First-principles data

O vacancy in the near-interface region of SiO$_2$ on strained Si$_{0.75}$Ge$_{0.25}$(110) (matched to Si), 5.1 Å into the amorphous SiO2 from interface 1, at a site bonded to 2 Si; HISS (remark: one site in one model; one charge is only metastable; the carrier is trapped on other atoms nearby; its rebonding leaves an atom further out short of a bond; the defect moves or rebonds away from this site; the same calculation in HSE06 missed its lab check); trap energy E$_T$ − E$_V$ for the +1/0 transition, with respect to the Si$_{0.75}$Ge$_{0.25}$ valence band: -1.09 eV